Simulation summary

We ran DFT-PBEsol on ordered Ba0.5Sr0.5TiO3 (#160) (remark: doubtful: the cell and its end members may not have kept one structure) and found that its ΔH_mix relative to BaTiO3 (R3m) and SrTiO3 (R3m) is 7.710 meV/atom.